MACE-MPA-0 (machine-learned potential) run on Zn2GaPN4 in I-4 finished: frequency of the lowest Γ-point optical mode (negative values denote imaginary frequencies) = 160.9 1/cm
MACE-MPA-0 (machine-learned potential) run on Pd5Ge in #67 finished: frequency of the lowest Γ-point optical mode (negative values denote imaginary frequencies) = -63.05 1/cm
HSE06 run on Au2YMg in #123 finished: frequency of the lowest Γ-point optical mode (negative values denote imaginary frequencies) = 60.94 1/cm
HSE06 run on Al2RuIr2MnZr2 in #115 (remark: doubtful) finished: frequency of the lowest Γ-point optical mode (negative values denote imaginary frequencies) = 91.95 1/cm
PBEsol run on Zr7Te in #225 finished: frequency of the lowest Γ-point optical mode (negative values denote imaginary frequencies) = 68.43 1/cm
PET-OMAD-S+D3(BJ) (machine-learned potential) run on C6H4N2Se in P21/c, at 3 GPa finished: frequency of the lowest Γ-point optical mode (negative values denote imaginary frequencies) = 34.21 1/cm
SevenNet-l3i5 (machine-learned potential) run on Ca2Ni2Cu in Immm finished: frequency of the lowest Γ-point optical mode (negative values denote imaginary frequencies) = 102.7 1/cm
PET-OMat-S+D3(BJ) (machine-learned potential) run on C8H6Se2 in P21/c, at 6 GPa finished: frequency of the lowest Γ-point optical mode (negative values denote imaginary frequencies) = 62.60 1/cm